{"formula": "Sr₂CaCoS₆", "sg": "P2₁/c, No. 14", "xc": "r2SCAN", "bulk elastic modulus [GPa]": 56}
{"formula": "Ta7W", "sg": "R-3m", "xc": "EAM (force field)", "bulk elastic modulus [GPa]": 206}
{"formula": "Cu3SbS4", "sg": "P-43m", "xc": "MACE-MPA-0 (machine-learned potential)", "bulk elastic modulus [GPa]": 64}
{"formula": "Heusler Co₂FeGa", "xc": "PET-OMat-S (machine-learned potential)", "bulk elastic modulus [GPa]": 192}
{"formula": "ZnHg₄SeTe₄", "sg": "Imm2, No. 44", "xc": "PET-OMAD-S (machine-learned potential)", "bulk elastic modulus [GPa]": 44}
{"formula": "Ti₂NbGa₂", "sg": "P4/mbm, No. 127", "xc": "r2SCAN", "bulk elastic modulus [GPa]": 140}
{"formula": "RbSbTe₂", "sg": "R3m, No. 160", "xc": "r2SCAN", "bulk elastic modulus [GPa]": 28}
{"formula": "ZnSb₂O₆", "sg": "P3̄1m, No. 162", "xc": "N12", "bulk elastic modulus [GPa]": 136}
{"formula": "Zr₂PdZn", "sg": "Fm3̄m, No. 225", "xc": "PBEsol", "bulk elastic modulus [GPa]": 133}
{"formula": "VNiPd", "sg": "Pmmn, No. 59", "xc": "PET-OMat-S (machine-learned potential)", "bulk elastic modulus [GPa]": 191}
{"formula": "MnPd₂", "sg": "Cmcm, No. 63", "case": "on the lattice of MnFe2", "xc": "MACE-MPA-0 (machine-learned potential)", "bulk elastic modulus [GPa]": 673}
{"formula": "In₂GeS₅", "sg": "P1, No. 1", "xc": "PET-MAD-S 1.6 (machine-learned potential)", "bulk elastic modulus [GPa]": 20}